First-principles data

Compound & Space group & System & Method & Remark & Result & measured \\
\hline
Pt7 Si4 & P$\bar{6}$m2, hexagonal & - & MACE-MPA-0 (machine-learned potential) & without LO-TO splitting & maximum zone-center phonon frequency (no LO-TO splitting) 394 cm⁻¹ & - \\
ZrSiC2 & P3m1 & - & SevenNet-l3i5 (machine-learned potential) & - & lowest zone-center optical phonon frequency (negative if imaginary) 17.49 cm⁻¹ & - \\
LiAlI$_{4}$ (lithium tetraiodoaluminate) & - & free-standing 2D crystal & hybrid DFT (HSE06) & - & computed smallest valence-to-conduction band gap at the same k-point 2.817 eV & - \\
beta-Si3N4 & P63/m & started as P63 & PBE+D3 & - & computed smallest valence-to-conduction band gap at the same k-point 4.516 eV & Si3N4 (c (cubic), Fd-3m): band gap = 4.8 eV \\